DFT results

In2BAlN4 (I-4); DFT-PBEsol; hole effective mass mh* harmonically averaged over directions: 1.065 m₀
InAlB2N4 (R3m); DFT-PBEsol (remark: doubtful); hole effective mass mh* harmonically averaged over directions: 0.820 m₀